Simulation summary

Formula; Space group; System; Functional; Remark; Result
IrAl; Pm-3m, cubic; vacancy-mediated migration of iron, on Al's site, paired with a vacancy of Al; RPBE on r2SCAN geometries; the same calculation in r2SCAN missed its lab check; activation energy of diffusion at a fixed vacancy concentration 2.59 eV
w-Zn0.67Mg0.33O with 2.08% S on the anion sublattice; -; stress-free, one quasi-random Zn32Mg16O47S cell, uniform polarization reversal through the layered hexagonal structure; GGA-PBEsol; not checked against measurements; "ferroelectric switching barrier 70.7 meV per formula unit; energy of the switched state relative to the initial state, with the dopant sites unchanged 8.2 meV per formula unit; switched charge density along c divided by two (P_s) 81.3 μC/cm2"
Si; Fd-3m; Cr on Si's site at the 30° Shockley partial, Burgers vector 1/6⟨112⟩, line along ⟨110⟩, glide plane (111), core structure: glide set, with its core atoms paired along the line, one defect per 15.4 Å of line; HSE06 on r2SCAN geometries; the same calculation in r2SCAN missed its lab check; "defect–dislocation binding energy at midgap E_F, q = -1 at the core and q = 0 in the bulk, positive for attraction 0.62 eV; defect–dislocation binding energy for q = 0, positive for attraction 0.54 eV; defect–dislocation binding energy for q = -1, positive for attraction 0.93 eV"
GaN; -; nitrogen self-interstitial paired with a substitutional iron impurity at the gallium site, charge 0, spin 2, about Cs symmetry, nucleus: Ga with 4 N at 1.94 to 1.96 Å, 3.18 Å from the atom with the most spin; HSE; the isotropic part lacks core polarization; "⁶⁹Ga isotropic hyperfine coupling 3.67 MHz; anisotropic part (A∥ − a_iso)/2 of the ⁶⁹Ga hyperfine interaction 0.78 MHz"
the reaction Hf(CH3)2* → Hf(CH2)(CH3)* + H* on Si-terminated HfSi(210) (axes b < c < a); -; -; optB88-vdW//rev-vdW-DF2; the same calculation in rev-vdW-DF2 missed its lab check; activation energy from the adsorbed reactant 1.07 eV
adsorbate-free Ta (110) facet; -; F atom (bonded to 3 Ta of the surface) of reacted HF (split into F (on Ta) and H (on Ta)), coverage 0.81 per nm²; r2SCAN ΔSCF on r2SCAN+rVV10 geometries; "not checked against measurements; other products may be lower"; "F 1s binding energy shift relative to F bonded to H in gas-phase HF (work function of the adsorbate-free surface added) -4.08 eV; F 1s BE shift, initial-state part (adsorbate-free surface WF added, reference: F bonded to H in gas-phase HF) 1.52 eV; F 1s BE shift due to final-state effects, referenced to F bound to H in HF vapor (WF of the adsorbate-free surface added to the BE) -5.60 eV"
monoclinic HfO2; P21/c; Ta on Hf's site next to Y on Hf's site, charge -1, spin 1/2, about C1 symmetry, nucleus: Ta with 7 O at 2.00 to 2.24 Å, part of the defect and with the most spin; HSE; "transition-metal guests' couplings missed their lab check; the orbital term is left out, and may be large; the isotropic part lacks core polarization; in a test radical the isotropic part was over 25% off the all-electron value"; axial component b of the ¹⁸¹Ta hyperfine tensor (A∥ = A_iso + 2b) -70.8 MHz
InP(110) surface carrying 12.2 adsorbed iodine atoms per nm², with no adsorbates beforehand; -; removal of one surface atom as PI3(g), 1.47 nm² cell; r2SCAN+rVV10; "not checked against measurements; a lower structure may exist; a rebuilt layer, which a real surface needn't reach; an upper bound"; energy of removal at the most favourable site found, using surface ligands where any are needed 1.70 eV
transition state of the gas-phase protolysis Nb((CH3)3CN)(N(CH3)2)3 + H2O2 → Nb((CH3)3CN)(N(CH3)2)2(OOH) + HN(CH3)2; -; singlet path; ωB97X-D3(BJ); -; "length of the forming H–N bond 1.23 Å; MBO(H···N) for the bond being formed 0.51"
bare Ge(100) in the p(2×2) buckled-dimer reconstruction; -; "surface Ge atom (bonded to 3 Ge, and to O of the adsorbate; 0.6 Å below the adsorbate-free surface's top heavy atom) beside intact adsorbed hexafluoroacetylacetone (enol), coverage 0.78 per nm²"; HSE06 ΔSCF on r2SCAN+rVV10 geometries; "its lab check passed, but had no case like this; a 3p hole stands in for the 3d one"; "Ge 3d5/2 BE (vs. E_vac of the adsorbate-free surface, one-point calibration to experiment) 34.55 eV; Ge 3d5/2 core-level shift with respect to the substrate line 0.73 eV"
4H-SiC(0001), with one H on each top Si atom; -; etch step (*C)3Si• + CH3Cl(g) → (*C)3SiCl + CH3(g) (the dangling bond taking Cl from CH3Cl), 0.98 nm² cell; HSE06-D3(BJ)//r2SCAN+rVV10; on the hexagonally stacked one of this polytype's two terraces; "computed gap between the highest occupied and lowest unoccupied levels of the thin slab before reaction, including surface states 2.21 eV; highest occupied level of the slab relative to the vacuum level before reaction -5.63 eV; E_LUMO − E_vac of the slab before reaction -3.42 eV; computed thin-slab bandgap (transition state, surface states included) 1.68 eV; computed thin-slab band gap including surface states after the reaction step and removal of any gaseous product 3.42 eV; E_HOMO − E_vac of the slab (after the step, any gaseous product desorbed) -6.67 eV"
reaction ScCp3* → ScCp2* + (Cp)* on Al/Sc-terminated Al3Sc(111) precovered with 3.4 C2H5 per nm²; -; 2.03 nm² cell; optB88-vdW//rev-vdW-DF2; "the same calculation in rev-vdW-DF2 missed its lab check on clean surfaces' barriers; the layer rearranges into a higher form than its reference, and a lower one may exist; any barrier to entering the layer is left out; only an estimate, as no saddle converged"; apparent activation barrier, referenced to the gas-phase reactant -1.13 eV
TiN(100) surface without adsorbates; -; one impact of a neutral 5 eV Cl atom, incident along the normal, aimed at a point 0.1 Å from the highest Ti atom, on a line that passes 0.10 Å from Ti 0.2 Å below the top and 0.10 Å from N 2.2 Å below the top, slab at 0 K, at the moment of the greatest force on the projectile; r2SCAN molecular dynamics; "the total energy wasn't well conserved; one trajectory, not a mean"; projectile's kinetic energy 0.55 eV
reconstructed bare β-Ga2O3(010) after substitution of F for O (7.3 O sites per nm², 2 F per site); -; removal of one surface atom as GaF3(g), 1.37 nm² cell; HSE06//r2SCAN+rVV10; "not checked against measurements; a rebuilt layer, which a real surface needn't reach; an upper bound"; energy of removal at the most favourable site found, using surface ligands where any are needed 3.11 eV
gaseous SnHBr; -; name: bromohydridotin; G0W0@ωB97X-D3(BJ)//ωB97X-D3(BJ); -; BE of occupied level 1 (levels counted from the highest, degeneracies grouped) 9.2 eV
[Zr(C6H5O7)(OH)2(H2O)2]⁻ anion in water; -; "capped octahedral, singlet, ligand bound by 1 alcohol O and 2 carboxyl O, protonated at carboxyl O; ligand, in any protonation state: citrate"; B3LYP-D4/C-PCM with no outer waters; -; "oxygen–hydrogen bond length for the most positive hydrogen 0.971 Å; vibrational zero-point energy 503.3 kJ/mol; coordination number of the Zr center 7"